[Meep, on r2SCAN] PdAg3 [I4/mmm]: wire grid's extinction ratio at 365 nm = 18.6 dB, wire grid's transmittance at 365 nm = 63 %
[Meep, on r2SCAN] La2NI [P63/mmc]: wire grid's extinction ratio at 365 nm = 8.6 dB, wire grid's transmittance at 365 nm = 79 %
[Meep, on r2SCAN+rVV10] AgSbTe2 [R-3m]: wire grid's extinction ratio at 365 nm = 28.3 dB, wire grid's transmittance at 365 nm = 80 %
[Meep, on r2SCAN+U with the gap of HSE06] CuMn2O5 [C2/c]: wire grid's extinction ratio at 365 nm = 11.6 dB, wire grid's transmittance at 365 nm = 78 %